[r²SCAN] Ca2Co5B4 (space group Fmmm): 3d-projected local density of states at the Fermi level per eV per calcium atom = 0.16, 3d-projected local density of states at the Fermi level per eV per cobalt atom = 0.72, 2p-projected local density of states at the Fermi level per eV per boron atom = 0.31
[r²SCAN] Nb2CuP (space group P2_1/m): 4d-projected local density of states at the Fermi level per eV per niobium atom = 0.53, 3d-projected local density of states at the Fermi level per eV per copper atom = 0.082, 3p-projected local density of states at the Fermi level per eV per phosphorus atom = 0.032
[r²SCAN] VCoRuZn (space group F-43m): 3d-projected local density of states at the Fermi level per eV per vanadium atom = 0.20, 3d-projected local density of states at the Fermi level per eV per cobalt atom = 0.24, 4d-projected local density of states at the Fermi level per eV per ruthenium atom = 0.14, 3d-projected local density of states at the Fermi level per eV per zinc atom = 0.006
[r2SCAN+rVV10] NbBi (space group Pmma): 4d-projected local density of states at the Fermi level per eV per niobium atom = 0.63, 6s-projected local density of states at the Fermi level per eV per bismuth atom = 0.021, 6p-projected local density of states at the Fermi level per eV per bismuth atom = 0.48
[r²SCAN] Sc4RhInGa2 (space group R-3m): 3d-projected local density of states at the Fermi level per eV per scandium atom = 0.48, 4d-projected local density of states at the Fermi level per eV per rhodium atom = 0.62, 5s-projected local density of states at the Fermi level per eV per indium atom = 0.027, 5p-projected local density of states at the Fermi level per eV per indium atom = 0.19, 4s-projected local density of states at the Fermi level per eV per gallium atom = 0.045, 4p-projected local density of states at the Fermi level per eV per gallium atom = 0.25
[r²SCAN] AgIn5Ga2 (space group Cmcm): 4d-projected local density of states at the Fermi level per eV per silver atom = 0.052, 5s-projected local density of states at the Fermi level per eV per indium atom = 0.12, 5p-projected local density of states at the Fermi level per eV per indium atom = 0.31, 4s-projected local density of states at the Fermi level per eV per gallium atom = 0.095, 4p-projected local density of states at the Fermi level per eV per gallium atom = 0.32
[r²SCAN] Mg14ZnAl (space group P4/mmm): 3d-projected local density of states at the Fermi level per eV per zinc atom = 0.004, 3p-projected local density of states at the Fermi level per eV per aluminum atom = 0.51
[r²SCAN] Mg2PdAl3 (space group R-3m): 4d-projected local density of states at the Fermi level per eV per palladium atom = 0.16, 3p-projected local density of states at the Fermi level per eV per aluminum atom = 0.37
[r2SCAN+rVV10] SrAgSb2 (space group Pnma): 4d-projected local density of states at the Fermi level per eV per strontium atom = 0.38, 4d-projected local density of states at the Fermi level per eV per silver atom = 0.16, 5s-projected local density of states at the Fermi level per eV per antimony atom = 0.013, 5p-projected local density of states at the Fermi level per eV per antimony atom = 0.73
[r²SCAN] MnNi9Al2 (space group P4/mmm): 3d-projected local density of states at the Fermi level per eV per manganese atom = 0.38, 3d-projected local density of states at the Fermi level per eV per nickel atom = 0.54, 3p-projected local density of states at the Fermi level per eV per aluminum atom = 0.16
[r²SCAN] La4O3N (space group Pm-3m): 5d-projected local density of states at the Fermi level per eV per lanthanum atom = 0.54, 4f-projected local density of states at the Fermi level per eV per lanthanum atom = 0.14, 2p-projected local density of states at the Fermi level per eV per oxygen atom = 0.041, 2p-projected local density of states at the Fermi level per eV per nitrogen atom = 0.075
[r²SCAN] Ir2ZrAl (space group P4/mmm): 5d-projected local density of states at the Fermi level per eV per iridium atom = 0.29, 4d-projected local density of states at the Fermi level per eV per zirconium atom = 0.61, 3p-projected local density of states at the Fermi level per eV per aluminum atom = 0.13
[r2SCAN+rVV10] Y6SnTe3S2 (space group C2/m): 4d-projected local density of states at the Fermi level per eV per yttrium atom = 0.70, 5s-projected local density of states at the Fermi level per eV per tin atom = 0.006, 5p-projected local density of states at the Fermi level per eV per tin atom = 0.17, 5s-projected local density of states at the Fermi level per eV per tellurium atom = 0.005, 5p-projected local density of states at the Fermi level per eV per tellurium atom = 0.088, 3p-projected local density of states at the Fermi level per eV per sulfur atom = 0.042
[r²SCAN] Nb6RhAl (space group Pm-3): 4d-projected local density of states at the Fermi level per eV per niobium atom = 1.03, 4d-projected local density of states at the Fermi level per eV per rhodium atom = 0.47, 3p-projected local density of states at the Fermi level per eV per aluminum atom = 0.19
[r²SCAN] Sc2CuIn8 (space group P4/mmm): 3d-projected local density of states at the Fermi level per eV per scandium atom = 0.69, 3d-projected local density of states at the Fermi level per eV per copper atom = 0.10, 5s-projected local density of states at the Fermi level per eV per indium atom = 0.093, 5p-projected local density of states at the Fermi level per eV per indium atom = 0.23
[r²SCAN] ScHf3Zn8 (space group P3m1): 3d-projected local density of states at the Fermi level per eV per scandium atom = 1.48, 5d-projected local density of states at the Fermi level per eV per hafnium atom = 1.33, 3d-projected local density of states at the Fermi level per eV per zinc atom = 0.019